Crystal & Space group & System & Method & Result \\
\hline
Li5Cu2Ge2 & P-3m1 & wavelength: 633, thickness: 10 & DFT (PBE) & least plasma energy over polarisations 1.74 eV; width of the clear window above the lowest plasmon 0.00 eV; reflectance at 633 nm 61 %; plasmonic quality −ε1/ε2 at 633 nm 0.53; lightness L* 72; redness a* 11 \\
ThB2C2 & P4/mbm & - & r2SCAN meta-GGA & least plasma energy over polarisations 4.60 eV; share of sunlight that a flat surface absorbs 47 %; plasmonic quality −ε1/ε2 at 633 nm 0.20; reflectance at 633 nm 46 %; transmittance of daylight through a film 10 nm thick 52 %; contrast of the reflectance between polarisations at 633 nm 17 points \\
Hg3TaF6 & P-31m & - & r2SCAN meta-GGA & least plasma energy over polarisations 0.07 eV; share of sunlight that a flat surface absorbs 35 % \\
RbBa3Bi4O12 & Im-3m & - & r2SCAN meta-GGA & least plasma energy over polarisations 3.79 eV; share of sunlight that a flat surface absorbs 51 %; plasmonic quality −ε1/ε2 at 633 nm 0.00; reflectance at 633 nm 1 %; transmittance of daylight through a film 10 nm thick 91 %; contrast of the reflectance between polarisations at 633 nm 0 points \\